DFT results

Calculations on an As-for-In substitution in zinc blende indium(III) phosphide (space group F-43m) (charge +1, spin 1/2, about Td symmetry, nucleus: In with 4 P at 2.55 to 2.56 Å, 4.93 Å from the atom with the most spin, mean of 6 alike) with HSE yield a net spin on the atom (in its Voronoi cell) of 0.000 electrons.

With PBEsol on HSE06 geometries, we obtain for N on O's site next to N on O's site in rutile GeO2 (space group P42/mnm) (charge +1, spin 1/2, about C1 symmetry, nucleus: Ge with 5 O at 1.84 to 1.93 Å and 1 N at 1.93 Å, 1.93 Å from the atom with the most spin) (remark: this charge is never the stable one) a net spin on the atom (in its Voronoi cell) of -0.004 electrons.

Calculations on Sr on Hf's site in monoclinic HfO2 (space group P21/c) (charge -1, spin 1/2, about C1 symmetry, nucleus: Hf with 7 O at 2.04 to 2.21 Å, 3.09 Å from the atom with the most spin) with PBEsol on HSE06 geometries (remark: this charge is never the stable one) yield a net spin on the atom (in its Voronoi cell) of -0.003 electrons.

Calculations on the complex formed by a N-for-O substitution and a N-for-O substitution in hexagonal lanthana (charge +2, spin 1, on the O site with 6 La at a mean 2.73 Å and the O site with 4 La at a mean 2.39 Å, about Cs symmetry, nucleus: La with 5 O at 2.28 to 2.66 Å and 2 N at 2.47 to 3.04 Å, 3.04 Å from the atom with the most spin, mean of 2 alike) with HSE yield a net spin on the atom (in its Voronoi cell) of 0.047 electrons, a net s spin on the atom (in its PAW sphere) of 0.002 electrons, a net p spin on the atom (in its PAW sphere) of 0.006 electrons, a net d spin on the atom (in its PAW sphere) of 0.021 electrons and a net f spin on the atom (in its PAW sphere) of 0.011 electrons.

Calculations on the complex formed by a Nb-for-Zr substitution and an O monovacancy in monoclinic zirconium dioxide (charge 0, spin 1/2, on the O site with 4 Zr at a mean 2.21 Å, about C1 symmetry, nucleus: Zr with 7 O at 2.05 to 2.27 Å, 3.57 Å from the atom with the most spin) with PBEsol on HSE06 geometries yield a net spin on the atom (in its Voronoi cell) of 0.006 electrons.

With DD-PBE0 on HSE06 geometries, we obtain for the complex formed by a N substitutional and a S substitutional in diamond cubic silicon (charge 0, spin 1/2, about C3v symmetry, nucleus: Si with 4 Si at 2.35 to 2.38 Å, 3.8 Å from the atom with the most spin, mean of 6 alike) (remark: the cell is far too small for this state; sensitive to the k-mesh) a net spin on the atom (in its Voronoi cell) of 0.011 electrons.

With r²SCAN on HSE06 geometries, we obtain for the complex formed by a Cd-for-Ga substitution and a Zn-for-Ga substitution in α-gallium(III) nitride (charge 0, spin 1, about C1 symmetry, nucleus: Ga with 4 N at 1.93 to 1.95 Å, 1.93 Å from the atom with the most spin, mean of 2 alike) a net spin on the atom (in its Voronoi cell) of -0.003 electrons.

With PBEsol on HSE06 geometries, we obtain for Be on Al's site next to Si on Al's site in wurtzite AlN (space group P63mc) (charge +1, spin 1/2, about Cs symmetry, nucleus: Si with 4 N at 1.77 to 1.78 Å, part of the defect, 4.97 Å from the atom with the most spin) a net spin on the atom (in its Voronoi cell) of 0.001 electrons.

Calculations on the complex formed by a Hf-for-Al substitution and an interstitial H atom in θ-aluminum oxide (space group C2/m) (charge +1, spin 1/2, on the Al site with 6 O at a mean 1.93 Å, about Cs symmetry, nucleus: Hf with 6 O at 2.02 to 2.22 Å and 1 H at 2.48 Å, part of the defect, 2.48 Å from the atom with the most spin) with r²SCAN on HSE06 geometries (remark: this charge is never the stable one) yield a net spin on the atom (in its Voronoi cell) of 0.182 electrons.

With DD-PBE0 on HSE06 geometries, we obtain for C on N's site next to N on O's site in Si2N2O (space group Cmc21) (charge +1, spin 1/2, about C1 symmetry, nucleus: Si with 1 O at 1.64 Å, 2 N at 1.70 to 1.71 Å and 1 C at 2.02 Å, 3.15 Å from the atom with the most spin) a net spin on the atom (in its Voronoi cell) of 0.057 electrons.

Calculations on the complex formed by a Mg-for-Si substitution and a P-for-Si substitution in 4H-silicon carbide (4H polytype, charge 0, spin 1/2, on the quasi-cubic site of Si and the quasi-cubic site of Si, about C1 symmetry, nucleus: Si with 4 C at 1.87 to 1.89 Å, 1.87 Å from the atom with the most spin) with PBEsol on HSE06 geometries yield a net spin on the atom (in its Voronoi cell) of 0.010 electrons.

With PBEsol on HSE06 geometries, we obtain for the complex formed by a Te-for-P substitution and a Ga monovacancy in zinc blende gallium(III) phosphide (charge -1, spin 1/2, about Cs symmetry, nucleus: Ga with 4 P at 2.35 to 2.38 Å, 2.35 Å from the atom with the most spin, mean of 2 alike) a net spin on the atom (in its Voronoi cell) of 0.012 electrons.

Calculations on the complex formed by a N-for-As substitution and a Sn-for-Ga substitution in cubic gallium(III) arsenide (charge 0, spin 1/2, about C3v symmetry, nucleus: Ga with 1 N at 2.03 Å and 3 As at 2.47 to 2.52 Å, 2.03 Å from the atom with the most spin, mean of 3 alike) with DD-PBE0 on HSE06 geometries (remark: a mean over unlike nuclei or directions) yield a net spin on the atom (in its Voronoi cell) of 0.019 electrons.

With r²SCAN on HSE06 geometries, we obtain for the complex formed by an Al-for-Ga substitution and a Li-for-Ga substitution in beta-gallium(III) oxide (charge +1, spin 3/2, on the Ga site with 4 O at a mean 1.84 Å and the Ga site with 6 O at a mean 2.00 Å, about C1 symmetry, nucleus: Al with 6 O at 1.87 to 2.02 Å, part of the defect, 1.94 Å from the atom with the most spin) (remark: the ground state is unsure) a net spin on the atom (in its Voronoi cell) of -0.008 electrons.

With PBEsol on HSE06 geometries, we obtain for the complex formed by a La-for-Hf substitution and an interstitial H atom in zircon-type hafnium orthosilicate (charge +2, spin 1, about C1 symmetry, nucleus: Si with 4 O at 1.60 to 1.65 Å, 1.65 Å from the atom with the most spin) (remark: the defect's images may have set the spin's place) a net spin on the atom (in its Voronoi cell) of -0.005 electrons.

Calculations on a Cu-for-Y substitution in C-type yttria (charge +1, spin 1/2, on the Y site with 6 O at a mean 2.28 Å, about C1 symmetry, nucleus: Cu with 4 O at 1.86 to 1.91 Å, part of the defect, 3.23 Å from the atom with the most spin) with PBEsol on HSE06 geometries yield a net spin on the atom (in its Voronoi cell) of 0.011 electrons.